Computed values

Formula  Space group  System  Theory  Remark  in-plane migration barrier, (001) plane [eV]  Upper bound on the migration barrier for three-dimensional diffusion [eV]  Transition-state solution energy of Fe, highest saddle, vs. elemental bulk Fe [eV]  ΔE (true interstitial − most stable form, on a host atom's site) [eV]  Migration barrier for purely interstitial diffusion, without occupying a host lattice site [eV]
TaB2  P6/mmm  Fe migration by the interstitial mechanism  PBEsol on r2SCAN geometries  not checked against measurements  2.78  3.13  7.21  2.64  0.14